Computed values

- thermal ALD cycle Ru(Me-amd)2(CO)2 / purge / O3 / purge for Ru on Ru(10-11), doses: 10 Pa for 2 s then 100 Pa for 10 s, with 5 s purges, Me-amd: N,N'-dimethylacetamidinate: a mean-field microkinetic model on optB88-vdW//rev-vdW-DF2 (worse than guessing on published processes) (remark: this model missed its lab check; the precursor already loosens a ligand as it lands; the model has no sink for the precursor's carbon, so any that stays limits growth; saturation is unsure, as dense layers rebuild the surface; self-limited growth) net growth per cycle (GPC) of Ru at 300 °C 5.5 atoms/nm², net growth per cycle (GPC) of Ru at 400 °C 5.6 atoms/nm²